Calculated properties

cubic molybdenum (Im-3m, No. 229), Si_Mo-H_i pair, 108-site supercell, pair separation 1.83 Å, 2 common host neighbors, H coordinated by 3 Mo by DFT (r2SCAN) => d_min(H-Mo) 1.86 Å
gaseous Ti(OEt), name: ethoxotitanium by G0W0@ωB97X-D3(BJ)//ωB97X-D3(BJ) (remark: not checked against measurements; a ground state's spin is unsure) => binding energy of occupied level 1 counted down from the HOMO, degenerate levels counted once 6.5 eV, binding energy of occupied level 2 counted down from the HOMO, degenerate levels counted once 6.8 eV, binding energy of occupied level 3 counted down from the HOMO, degenerate levels counted once 10.1 eV, binding energy of occupied level 4 counted down from the HOMO, degenerate levels counted once 13.2 eV, binding energy of occupied level 5 counted down from the HOMO, degenerate levels counted once 14.0 eV, binding energy of occupied level 6 counted down from the HOMO, degenerate levels counted once 15.4 eV
amorphous In-Ga-Zn-O (In:Ga:Zn = 4:1:1), O atom (neighbours In at 2.03 Å (which has 5 O), In at 2.11 Å (5 O), In at 2.19 Å (4 O); 2.59 Å from the defect) at an O vacancy (charge +2; the missing O was bonded to 3 In; nearest metals In at 2.3 Å, In at 2.5 Å, In at 2.8 Å, In at 3.0 Å and In at 3.1 Å) by DFT (r2SCAN) (remark: not checked against measurements; a learned potential made the glass; without the cell's charged background, about 0.2 eV higher per unit of positive charge; with the core hole its sign may differ) => O 1s binding energy shift in the initial-state approximation, relative to the O mean in the pristine film -0.22 eV, change in the atom's initial-state O 1s binding energy on introducing the defect 0.59 eV
β-silicon nitride (P6_3/m, No. 176), pair made of aluminum substituting for silicon and a silicon-on-nitrogen antisite (Al_Si–Si_N), 3-coordinate N site, mean N–Si bond length 1.73 Å, spin-only moments 1 μB (charge +1) and 0 μB (charge 0) by r2SCAN + one-dimensional multiphonon theory with HSE06 coupling (remark: one charge is never the lowest (negative U); the pair isn't bound at some charges; such values missed their lab check badly, and real capture can be far faster) => σp(T = 300 K) for direct multiphonon capture of a hole at a defect of charge 0 4e-17 cm²
wurtzite AlN (P63mc), Re on Al's site, charge -1, spin 5/2, about C3v symmetry, nucleus: Al with 4 N at 1.85 to 1.90 Å, 3.02 Å from the atom with the most spin, mean of 9 alike by PBEsol on HSE06 geometries (remark: the isotropic part lacks core polarization) => isotropic ²⁷Al HFCC 4.76 MHz, b(²⁷Al) = (A∥ − A_iso)/2 -0.45 MHz
monoclinic zirconia (P2_1/c, No. 14), selenium substituting for oxygen (Se_O), 3-coordinate O site, mean O–Zr bond length 2.09 Å, spin-only moments 0 μB (charge 0) and 1 μB (charge -1) by DD-r2SCAN => charge-state transition level (0/-) referenced to the VBM 5.48 eV, charge-state transition level (0/-) under the CBM 0.53 eV
O vacancy near the interface between amorphous HfO2 and monolayer WSe2, HfO2 on top, 6.3 Å deep in the a-HfO2 layer measured from interface 1, bonded to 3 Hf by TASK (remark: one site in one model; one charge is only metastable; the glass itself may hold the carrier; a nearby site is lower; a lower state of another sort isn't counted; includes a wider rearrangement of the stack; not converged with the cell's size; a lower structure may be missing; the same calculation in HSE06 missed its lab check) => trap level Et(+2/+1) measured from EV of the WSe2 monolayer 2.48 eV, trap level Et(+2/0) measured from EV of the WSe2 monolayer 2.37 eV
decomposition of SiHCl3* to SiCl3* + H* over Ni/Si-terminated NiSi(111) in the presence of coadsorbed CO (8.6 nm⁻²), 1.16 nm² of surface per periodic cell by optB88-vdW//rev-vdW-DF2 (remark: the same calculation in rev-vdW-DF2 missed its lab check on clean surfaces' barriers; the surface itself rearranges) => ETS − EIS, with the adsorbed reactant as initial state 2.01 eV, energy of the activated complex relative to the reactant in the gas phase 1.46 eV, transition-state destabilisation relative to the clean surface, both energies referenced to the gas (positive = less stable) 1.60 eV
cubic BAs (F-43m, No. 216), Cu atom occupying a B lattice site, lowest-energy configuration for each charge state by DD-r2SCAN (remark: the spin is unsure; not checked against measurements) => relaxation volume ΔV_rel of the 0 charge state 11.2 Å3, (dE_f/dε_∥)_min over orientations, (001) biaxial strain, tension positive, q = 0 -196 meV/%, maximum dE_f/dε over defect orientations for biaxial tensile strain in the (001) plane, charge state 0 -136 meV/%, dE_f/dε for uniaxial stress ∥ [110] (ε > 0 in tension, q = 0, min. over orientations) -145 meV/%, rate of change of the formation energy with uniaxial-stress tensile strain along [110], q = 0, highest value over orientations -49 meV/%
pristine Rh(111), ordered monolayer of the carboxylic acid C5H10O2 (R-COOH → RCOO* + ½ H2, R = butyl), coverage 4.6 molecules nm⁻², 2 per surface cell by r2SCAN+rVV10 on rev-vdW-DF2 geometries (remark: not checked against measurements) => reaction energy per molecule relative to the uncoated surface and gas-phase molecules (negative = favorable) -1.33 eV, surface work function prior to functionalisation 5.25 eV
loss of one CH3CH(CH2)CH3 ligand from Al(CH3CH(CH2)CH3)3Cl* to form Al(CH3CH(CH2)CH3)2Cl* + CH3CH(CH2)CH3* on the Al-terminated NiAl(100) facet by RPBE//rev-vdW-DF2 (remark: this method puts whole depositions too far uphill) => ΔE_rxn (species adsorbed separately) -1.02 eV
SiO2(101) (α-cristobalite, 4.9 single silanols/nm²), band of the Si-O stretch of OH bonded to Hf and Si (one mode per cell) at the reacting site before the step O-HfCl3* + Me2NNH2 → O-HfCl2(NHNMe2)* + HCl (earlier: HfCl4 binds at O-H and loses Cl as HCl), cell covering 1.6 square nanometres by rev-vdW-DF2 (remark: not checked against measurements; less sure, as it couples to atoms that were held) => IR intensity per cell with the field normal to the surface 29 km/mol
polar orthorhombic (Pca21) ZrO2 with Sn on 6.25% of the cation sites, clamped to the polar phase's (001) plane at 0% biaxial strain, in its own lowest orientation, one quasi-random Zr30Sn2O64 cell by r2SCAN+rVV10 (remark: not checked against measurements) => min(apc, bpc, cpc) 5.057 Å, middle pseudocubic lattice parameter 5.084 Å, longest pseudocubic lattice parameter 5.275 Å
O3 adsorbate on Ge(110) with a complete Ge–H termination layer, molecular adsorption, coverage 0.74 nm⁻² by r2SCAN+rVV10 (remark: the gap nearly closes, so it's sensitive to the cell and method; at best metastable, as a reacted form is lower in r2SCAN+rVV10) => deformation energy of the substrate 0.03 eV, adsorbate strain energy (distortion/interaction analysis) 0.04 eV, interaction energy (E_int) of the distorted fragments, adsorbate and surface -0.46 eV, nonlocal correlation contribution to the adsorption energy (dispersion) -0.12 eV, ZPE change on adsorption 0.02 eV, highest harmonic wavenumber of the adsorbate 1112 cm⁻¹
NiF2 surface with (110) orientation, reaction NiI2* → Ni vacancy + NiI2(g) at a top Ni atom (originally bonded to 5 F), simulation cell with a 1.20 nm² cross-section parallel to the surface by HSE06-D3(BJ)//r2SCAN+rVV10 (remark: not checked against measurements) => desorption energy of the volatile etch product 3.27 eV
TaN (Fm-3m), free-standing 0.42 nm diameter [110] nanowire, 4 atoms per repeat, as Ta2N2, 300 K, current along the wire by RPBE on rescaled r2SCAN geometries (remark: not checked against measurements; another spin state competes) => ballistic conductance 2.05 G₀, conductance per unit cross-section in the ballistic limit 1.14 ×10¹⁵ S/m², area-normalized ballistic conductance relative to bulk 0.707, conductivity ratio σ/σ_bulk assuming equal, constant relaxation times 0.477, majority-spin fraction of the ballistic conductance 71 %
C-type yttrium oxide, pair made of fluorine substituting for oxygen and an oxygen vacancy (F_O–V_O), at the energy minimum of the migration path by hybrid DFT (HSE06) (remark: the pair may not be bound; a rival form or path lies close; not checked against measurements) => relaxation volume ΔV_rel of the +3 charge state, Fermi energy at the valence band edge 5.3 Å3, defect relaxation volume in charge state +3 at EF = E_CBM 19.2 Å3
amorphous In-Ga-Zn oxide (In:Ga:Zn = 3:1:1), O atom (neighbours Zn at 2.09 Å (which has 4 O), In at 2.19 Å (5 O), In at 2.25 Å (5 O), In at 2.31 Å (4 O); 2.42 Å from the defect) at an O vacancy holding one H (charge -1; as H on metal; the missing O was bonded to 2 In and 2 Zn; nearest metals Zn at 1.8 Å, Zn at 1.9 Å, In at 2.1 Å, In at 2.6 Å and Zn at 3.7 Å) by DFT (r2SCAN) (remark: not checked against measurements; a learned potential made the glass; it may ionize in a larger cell; metals trap two of the electrons, and in HSE06 such forms are almost never as stable as charge +1; without the cell's charged background, about 0.2 eV higher per unit of positive charge; with the core hole its sign may differ) => O 1s binding energy shift in the initial-state approximation, relative to the O mean in the pristine film 0.11 eV, change in the atom's initial-state O 1s binding energy on introducing the defect 0.32 eV
amorphous Si2N2O with 1.7 NH2, 3.4 OH and 3.4 NH per nm², etch step (*N)(*O)2Si(NH2) + HCl(g) → (*O)2SiCl(NH2) + *NH (HCl breaking the Si-N back bond), at the Si that starts bonded to O at 1.63, O at 1.64, N at 1.71 and N at 1.72 Å, whose 1.72 Å bond breaks, 1.18 nm² cell by HSE06-D3(BJ)//r2SCAN+rVV10 (remark: r2SCAN+rVV10 missed its lab check on barriers; a proton is already shared or passed in the adsorbed state; its edge-sharing tetrahedra may be unusually reactive; one patch of a glass that a learned potential made; one site of one small amorphous model; the surface is metastable, as it has a lower form) => E_act (adsorbed reactants → TS) 1.48 eV
gaseous MgH(NiPr2), name: (diisopropylamido)hydridomagnesium by r2SCAN-D4//ωB97X-D3(BJ) (remark: not checked against measurements) => vertical ionization energy 7.10 eV, IE_ad 6.83 eV
MoCl5 adsorbed on bare Cu(100), coverage 0.99 per nm², intact by r2SCAN+rVV10 => deformation energy of the substrate 0.12 eV, adsorbate strain energy (distortion/interaction analysis) 1.95 eV, interaction energy (E_int) of the distorted fragments, adsorbate and surface -6.51 eV, nonlocal correlation contribution to the adsorption energy (dispersion) -0.76 eV, ZPE change on adsorption 0.00 eV, highest harmonic wavenumber of the adsorbate 372 cm⁻¹
Al(C2H5)2Br* → Al(C2H5)Br* + C2H5* on D0₂₃ ZrAl3(110) (Al-terminated) by RPBE//rev-vdW-DF2 (remark: no saddle, as the path falls straight to the products; the top lies below the separated reactants or products) => barrier along the proposed path, relative to the adsorbed reactant -0.04 eV, E_max of the proposed path vs. gas-phase reactant -0.57 eV
HfOF2 in the amorphous phase, reaction Hf* + 4 F* + 4 Hacac(g) → Hf vacancy + Hf(acac)4(g) + 4 HF(g) at a top Hf atom (originally bonded to 6 F), simulation cell with a 1.39 nm² cross-section parallel to the surface by RPBE//r2SCAN+rVV10 (remark: r2SCAN+rVV10 missed its lab check on which materials etch; one site of one small amorphous model) => overall reaction energy per removed atom 2.65 eV
La/H co-substituted polar orthorhombic Hf0.5Zr0.5O2, La at 3.12% of the cation sublattice and H at 1.56% of the anion sublattice, zero pressure, single Zr16Hf15LaO63H SQS realization, uniform (no nucleation or domain walls) switching through the tetragonal phase by DFT (LDA) (remark: not checked against measurements) => switching barrier Eb 57.0 meV per formula unit, energy difference between the reversed and initial states at fixed dopant positions 13.9 meV per formula unit, Psp (half the switching charge along c) 53.7 μC/cm²
hexagonal lanthanum oxide (P-3m1, No. 164), germanium substituting for lanthanum (Ge_La), spin-polarized, total moment 1 μB at charge state 0 and 0 μB at charge state -1, not the lowest-energy structure but a metastable one at charge state -1 by HISS (remark: one charge is never the lowest (negative U); this method missed its lab check) => charge-state transition level (0/-) referenced to the VBM 3.47 eV, charge-state transition level (0/-) under the CBM 2.43 eV
amorphous Ga-Zn-O with Ga:Zn = 1:5, O atom (bonded to 1 Ga and 3 Zn; 3.87 Å from the defect) at an O vacancy (charge 0; the missing O was bonded to 1 Ga and 3 Zn; nearest metals Ga at 1.5 Å, Zn at 1.6 Å, Zn at 2.7 Å, Zn at 2.8 Å and Zn at 3.1 Å) by DFT (r2SCAN) (remark: not checked against measurements; a learned potential made the glass; with the core hole its sign may differ) => O 1s binding energy shift in the initial-state approximation, relative to the O mean in the pristine film 0.92 eV, change in the atom's initial-state O 1s binding energy on introducing the defect -0.05 eV
HfSiO4 (I41/amd), La on Hf's site next to N on O's site, in its lowest form at each charge by DFT (r2SCAN) (remark: the pair may not be bound; not checked against measurements) => charge-state transition level (-/2-) referenced to the VBM 2.26 eV, pressure dependence of the (-1/-2) level above EV, d(ET − EV)/dP 12 meV/GPa, d[EC − ε(-1/-2)]/dP 13 meV/GPa
the reaction RuF2* → RuF* + F* on Al/Ru-terminated RuAl(110) by optB88-vdW//rev-vdW-DF2 (remark: the same calculation in rev-vdW-DF2 missed its lab check) => ETS − EIS, with the adsorbed reactant as initial state 0.62 eV
N-incorporated SiO2 on the polar surfaces of 4H-SiC, Si atom (bonded to 1 H at 1.47 Å, 3 O at 1.71 to 1.75 Å and 1 N at 1.89 Å; bonded to the added H; 2.4 Å into the amorphous SiO2 from the interface at the Si face (0001) of 4H-SiC) at interstitial H (charge -1; 2.1 Å into the amorphous SiO2 from the interface at the Si face (0001) of 4H-SiC) in a stack by PBEsol ΔSCF on HSE06 geometries (remark: atoms' shifts narrowly missed their lab check; one small model of the interface; the frozen core made Si's shifts 12% too large in test molecules; includes this model's interface dipole) => ΔBE(Si 2p) vs. the interior average of defect-free 4H-SiC 0.18 eV, Si 2p core-level shift in the initial-state approximation, relative to the average for atoms inside the 4H-SiC in the absence of the defect -0.72 eV, final-state term of ΔBE(Si 2p) vs. avg. BE inside defect-free 4H-SiC 0.90 eV
Hf0.5Zr0.5O2 (polar orthorhombic, No. 29) doped with Mg and Nb on 6.25% and 12.5% of the cation sites respectively, zero pressure, one Hf13Zr13Nb4Mg2O64 SQS by DFT (LDA) (remark: not checked against measurements) => BH 215 GPa, shear modulus (Voigt–Reuss–Hill average) 107 GPa
the aqueous cleavage of the Ge-Ge bond of Ge(GeH3)2(OH)-GeH3 (a cluster model of germanium) by water (helped by NH3), 3 further explicit waters, etchant at 1 mol/L, associative path by ωB97M-V/SMD//B3LYP-D4 (remark: this method missed its lab check) => electronic energy of the entrance-channel complex relative to the separated-reactant asymptote -43.2 kJ mol⁻¹, electronic energy change from the isolated reactants to the first TS (germanium–oxygen bond formation and hydrogen transfer) -3.7 kJ mol⁻¹, ΔE_elec of the first intermediate (adduct) vs. separated reactants -6.1 kJ mol⁻¹, E_elec of the Ge–Ge cleavage transition state TS2 relative to the sum of the isolated reactant energies 35.3 kJ mol⁻¹, electronic energy of the bond-cleaved second intermediate (new substituent at the center) measured from the reactants at infinite separation 21.7 kJ mol⁻¹, electronic energy of TS3 (H transfer) relative to the separated reactants 63.9 kJ mol⁻¹
fluorinated (001) surface of monoclinic HfO2 with a bridging F coverage of 7.6 nm⁻², surface Hf atom (bonded to 4 O and 2 F, and to P of the adsorbate; 1.0 Å below the adsorbate-free surface's top heavy atom) beside intact adsorbed PH3, coverage 0.95 × 10¹⁴ cm⁻² by PBEsol ΔSCF on r2SCAN+rVV10 geometries (remark: its lab check passed, but had no case like this; one of several forms of this termination; the surface is metastable, as it has a lower form; its calibration, in a metal, may not carry over; less sure for a transition metal in a compound) => EB(Hf 4f7/2) (adsorbate-free surface E_vac = 0, calibrated to one experimental line) 22.17 eV